DFT results

r2SCAN gives BaTl [No. 221] an E_f of -0.53 eV/atom.
PBE predicts that Mn3Fe [No. 164] has an atomic volume of 11.1 Å^3/atom.
r2SCAN predicts that MgMn6Sn4As2 [P6/mmm] has a theoretical density of 6.56 g/cm^3, an E_coh of 3.20 eV/atom and a total density of states (TDOS) at EF of 0.451 per eV per atom.
HSE06 gives CsHgSbTe3 [No. 11] a calculated minimum direct energy gap of 1.65 eV.
r2SCAN predicts that Fe3NiRhIr3 [No. 160] has a magnetic moment per atom of 0.29 μ_B/atom.
HSE06 predicts that Cs2ThSe3 [C2/m] has a calculated Eg of 3.27 eV.
PBE predicts that SbBO4 [No. 141] has a calculated Eg of 1.19 eV.
r2SCAN predicts that CaAl2Sb2O7 [No. 155] has a calculated Eg of 3.66 eV.
r2SCAN+rVV10 predicts that Ir3Te4 [R-3m] has an E_f of -0.09 eV/atom.
PBE predicts that ScSCl [Pmmn] has an E_f of -2.05 eV/atom.
r2SCAN+rVV10 predicts that LiH6AsO6 [No. 146] has an atomic volume of 7.2 Å^3/atom.
r2SCAN+U predicts that Lu2CoRhO6 [P21/c] has a theoretical density of 9.61 g/cm^3 and an energy above the convex hull of competing phases of 30 meV atom⁻¹.